First-principles data

formula	space group	method	polaronic hole mass [m0]
ZnIn2GeN4	I-42m	r2SCAN meta-GGA	1.3
ZnIn2Se2S2	P1	r²SCAN+rVV10 and r²SCAN	0.68
Mg7SiN6	Ibam	r2SCAN meta-GGA	2.0
SiSe2 (silicon(IV) selenide)	P21/c	r²SCAN+rVV10 and r²SCAN	1.7